Relaxed structures from a DFT study of B on Al's site next to C on N's site in AlN (P63mc)

They can include metastable forms, forms that only their symmetry keeps from distorting, and reference structures, such as a clean host or a free molecule. Many lattices were held, and may come from another functional. Learned potentials proposed many of the starting structures, and made any amorphous part.

A supercell with the defect (35 Al, 1 B, 1 C and 35 N atoms, net moment 1 μB), relaxed in r2SCAN:
72
Lattice="-7.7678 -2.6908 -4.9789 7.7678 2.6908 -4.9789 4.6607 -8.0725 4.9789" pbc="T T T"
N -1.548 -0.903 -8.055
N 1.58 -0.902 -8.044
Al 0.01 -1.788 -7.47
N -1.552 -4.478 -5.613
N 1.574 -4.46 -5.57
N 4.632 -4.532 -5.572
N -3.102 -1.803 -5.601
N 0.029 -1.783 -5.568
N 3.236 -1.688 -5.493
N 4.626 0.732 -5.486
Al 1.559 -6.274 -4.977
Al 4.64 -6.312 -4.974
Al -3.098 -3.587 -4.995
Al 0.006 -3.581 -4.999
Al 3.145 -3.546 -4.975
Al -1.554 -0.905 -4.979
Al 1.591 -0.871 -4.971
Al 6.19 1.734 -4.971
B 4.623 -0.876 -4.914
N 4.637 -0.881 -3.243
N -4.66 -6.253 -3.065
N -1.554 -6.264 -3.073
N 1.553 -6.275 -3.075
N 4.655 -6.29 -3.072
N 7.788 -6.293 -3.063
N -3.09 -3.593 -3.099
N 0.009 -3.581 -3.088
N 3.113 -3.586 -3.08
N 6.209 -3.614 -3.059
N -1.571 -0.914 -3.066
N 1.549 -0.883 -3.08
N 7.764 -0.892 -3.101
Al 6.19 -1.79 -2.564
Al -3.115 -7.177 -2.486
Al -0.003 -7.17 -2.481
Al 3.101 -7.184 -2.484
Al 6.217 -7.175 -2.484
Al -1.54 -4.464 -2.514
Al 1.562 -4.48 -2.496
Al 4.652 -4.497 -2.476
Al 7.773 -4.495 -2.481
Al 0.004 -1.78 -2.493
Al 3.113 -1.781 -2.539
Al 9.323 -1.786 -2.493
Al 4.654 0.888 -2.535
Al -4.618 -4.461 -2.438
Al -3.107 -1.838 -2.433
N -1.549 -9.861 -0.577
N -0.018 -7.166 -0.58
N 3.093 -7.177 -0.581
N 6.201 -7.162 -0.588
N 1.541 -4.471 -0.593
N 4.65 -4.484 -0.576
N 7.779 -4.502 -0.58
N 10.85 -4.53 -0.584
N 0.021 -1.757 -0.597
N 3.123 -1.783 -0.624
C -1.804 -4.378 -0.442
Al 0.011 -8.97 0.004
Al -1.612 -6.313 0.017
Al 1.538 -6.269 0.005
Al 4.649 -6.28 0.008
Al 7.767 -6.312 0.015
Al 3.104 -3.567 0.002
Al 6.217 -3.585 -0.015
Al -0.004 -3.535 -0.032
Al 1.578 -0.887 0.003
N 1.55 -6.272 1.905
N 4.65 -6.282 1.908
N 7.756 -6.269 1.91
Al 3.096 -7.187 2.494
Al 6.209 -7.169 2.502

A supercell with the defect (35 Al, 1 B, 1 C and 35 N atoms, net moment 1 μB), relaxed in HSE06:
72
Lattice="-7.7678 -2.6908 -4.9789 7.7678 2.6908 -4.9789 4.6607 -8.0725 4.9789" pbc="T T T"
N -1.548 -0.903 -8.054
N 1.582 -0.902 -8.042
Al 0.011 -1.788 -7.47
N -1.553 -4.478 -5.614
N 1.575 -4.458 -5.569
N 4.631 -4.533 -5.572
N -3.102 -1.804 -5.602
N 0.03 -1.782 -5.567
N 3.243 -1.681 -5.488
N 4.624 0.721 -5.482
Al 1.559 -6.273 -4.977
Al 4.639 -6.313 -4.974
Al -3.098 -3.587 -4.995
Al 0.007 -3.581 -5.001
Al 3.147 -3.542 -4.975
Al -1.554 -0.905 -4.979
Al 1.592 -0.87 -4.971
Al 6.189 1.73 -4.97
B 4.611 -0.872 -4.916
N 4.636 -0.881 -3.252
N -4.659 -6.251 -3.064
N -1.553 -6.264 -3.073
N 1.553 -6.275 -3.075
N 4.655 -6.29 -3.072
N 7.789 -6.294 -3.062
N -3.089 -3.594 -3.099
N 0.01 -3.581 -3.088
N 3.114 -3.585 -3.079
N 6.209 -3.614 -3.059
N -1.572 -0.915 -3.065
N 1.548 -0.883 -3.079
N 7.764 -0.892 -3.101
Al 6.189 -1.789 -2.567
Al -3.115 -7.177 -2.486
Al -0.002 -7.17 -2.482
Al 3.101 -7.185 -2.484
Al 6.217 -7.175 -2.484
Al -1.539 -4.465 -2.521
Al 1.563 -4.48 -2.496
Al 4.652 -4.497 -2.476
Al 7.773 -4.495 -2.481
Al 0.004 -1.78 -2.493
Al 3.114 -1.78 -2.541
Al 9.323 -1.785 -2.493
Al 4.654 0.886 -2.538
Al -4.617 -4.459 -2.435
Al -3.107 -1.84 -2.431
N -1.549 -9.86 -0.575
N -0.019 -7.166 -0.579
N 3.092 -7.177 -0.58
N 6.2 -7.161 -0.588
N 1.541 -4.471 -0.592
N 4.65 -4.484 -0.575
N 7.78 -4.503 -0.58
N 10.848 -4.533 -0.583
N 0.022 -1.756 -0.597
N 3.123 -1.782 -0.625
C -1.809 -4.375 -0.439
Al 0.012 -8.97 0.004
Al -1.613 -6.312 0.016
Al 1.537 -6.268 0.005
Al 4.648 -6.28 0.009
Al 7.767 -6.314 0.015
Al 3.104 -3.566 0.002
Al 6.218 -3.586 -0.017
Al -0.003 -3.534 -0.032
Al 1.578 -0.887 0.004
N 1.551 -6.272 1.906
N 4.65 -6.282 1.908
N 7.756 -6.269 1.91
Al 3.095 -7.188 2.495
Al 6.209 -7.169 2.503

A supercell with the defect (35 Al, 1 B, 1 C and 35 N atoms, net moment 1 μB), relaxed in PBEsol:
72
Lattice="-7.7678 -2.6908 -4.9789 7.7678 2.6908 -4.9789 4.6607 -8.0725 4.9789" pbc="T T T"
N -1.548 -0.904 -8.054
N 1.583 -0.903 -8.042
Al 0.011 -1.788 -7.471
N -1.552 -4.478 -5.62
N 1.577 -4.457 -5.569
N 4.631 -4.534 -5.572
N -3.101 -1.804 -5.603
N 0.031 -1.782 -5.567
N 3.25 -1.677 -5.486
N 4.623 0.715 -5.479
Al 1.56 -6.271 -4.978
Al 4.638 -6.314 -4.974
Al -3.095 -3.588 -4.994
Al 0.004 -3.583 -5
Al 3.148 -3.54 -4.977
Al -1.553 -0.906 -4.979
Al 1.593 -0.87 -4.972
Al 6.187 1.728 -4.972
B 4.614 -0.87 -4.92
N 4.634 -0.88 -3.258
N -4.66 -6.25 -3.063
N -1.554 -6.264 -3.073
N 1.553 -6.274 -3.075
N 4.654 -6.29 -3.072
N 7.79 -6.294 -3.062
N -3.089 -3.594 -3.098
N 0.008 -3.582 -3.087
N 3.113 -3.585 -3.08
N 6.209 -3.615 -3.058
N -1.573 -0.915 -3.065
N 1.548 -0.883 -3.079
N 7.764 -0.892 -3.1
Al 6.186 -1.789 -2.574
Al -3.114 -7.177 -2.487
Al -0.003 -7.17 -2.482
Al 3.1 -7.185 -2.484
Al 6.217 -7.175 -2.486
Al -1.541 -4.466 -2.497
Al 1.562 -4.48 -2.496
Al 4.651 -4.497 -2.477
Al 7.774 -4.495 -2.482
Al 0.003 -1.782 -2.493
Al 3.114 -1.78 -2.541
Al 9.323 -1.785 -2.494
Al 4.654 0.886 -2.537
Al -4.617 -4.46 -2.433
Al -3.107 -1.84 -2.428
N -1.548 -9.86 -0.574
N -0.019 -7.165 -0.579
N 3.092 -7.178 -0.58
N 6.2 -7.161 -0.588
N 1.541 -4.471 -0.592
N 4.649 -4.483 -0.574
N 7.781 -4.503 -0.579
N 10.848 -4.535 -0.583
N 0.022 -1.756 -0.596
N 3.124 -1.782 -0.627
C -1.812 -4.372 -0.438
Al 0.013 -8.969 0.004
Al -1.611 -6.306 0.013
Al 1.538 -6.268 0.004
Al 4.648 -6.28 0.008
Al 7.768 -6.313 0.014
Al 3.103 -3.565 0.003
Al 6.218 -3.583 -0.017
Al -0.011 -3.539 -0.035
Al 1.579 -0.888 0.004
N 1.551 -6.272 1.906
N 4.65 -6.282 1.909
N 7.756 -6.269 1.911
Al 3.096 -7.188 2.494
Al 6.209 -7.169 2.504

A supercell with the defect (35 Al, 1 B, 1 C and 35 N atoms, net moment 1 μB), relaxed in RPBE:
72
Lattice="-7.7678 -2.6908 -4.9789 7.7678 2.6908 -4.9789 4.6607 -8.0725 4.9789" pbc="T T T"
N -1.548 -0.903 -8.054
N 1.582 -0.904 -8.042
Al 0.011 -1.788 -7.471
N -1.552 -4.478 -5.619
N 1.576 -4.457 -5.569
N 4.631 -4.533 -5.572
N -3.101 -1.804 -5.602
N 0.031 -1.783 -5.567
N 3.247 -1.679 -5.488
N 4.624 0.718 -5.481
Al 1.56 -6.271 -4.978
Al 4.638 -6.314 -4.974
Al -3.095 -3.588 -4.994
Al 0.004 -3.583 -4.999
Al 3.147 -3.541 -4.977
Al -1.553 -0.906 -4.979
Al 1.593 -0.871 -4.973
Al 6.187 1.729 -4.972
B 4.617 -0.872 -4.919
N 4.635 -0.881 -3.253
N -4.661 -6.251 -3.064
N -1.554 -6.263 -3.072
N 1.553 -6.274 -3.075
N 4.655 -6.29 -3.072
N 7.79 -6.294 -3.062
N -3.089 -3.594 -3.098
N 0.008 -3.582 -3.086
N 3.113 -3.585 -3.08
N 6.209 -3.615 -3.058
N -1.573 -0.915 -3.065
N 1.548 -0.883 -3.079
N 7.764 -0.893 -3.102
Al 6.186 -1.789 -2.572
Al -3.115 -7.176 -2.487
Al -0.002 -7.169 -2.482
Al 3.101 -7.185 -2.484
Al 6.218 -7.175 -2.486
Al -1.54 -4.465 -2.496
Al 1.562 -4.48 -2.496
Al 4.651 -4.497 -2.477
Al 7.774 -4.494 -2.482
Al 0.003 -1.782 -2.493
Al 3.114 -1.78 -2.54
Al 9.322 -1.785 -2.494
Al 4.654 0.886 -2.537
Al -4.617 -4.46 -2.434
Al -3.107 -1.84 -2.429
N -1.549 -9.86 -0.574
N -0.019 -7.164 -0.579
N 3.092 -7.178 -0.579
N 6.2 -7.161 -0.588
N 1.54 -4.471 -0.592
N 4.649 -4.483 -0.574
N 7.781 -4.502 -0.579
N 10.848 -4.534 -0.583
N 0.021 -1.757 -0.596
N 3.124 -1.782 -0.626
C -1.809 -4.374 -0.439
Al 0.013 -8.969 0.004
Al -1.611 -6.305 0.012
Al 1.538 -6.268 0.005
Al 4.648 -6.28 0.008
Al 7.768 -6.312 0.014
Al 3.102 -3.566 0.003
Al 6.218 -3.583 -0.017
Al -0.011 -3.54 -0.037
Al 1.579 -0.888 0.004
N 1.551 -6.272 1.906
N 4.65 -6.282 1.909
N 7.756 -6.268 1.911
Al 3.096 -7.188 2.494
Al 6.209 -7.169 2.503
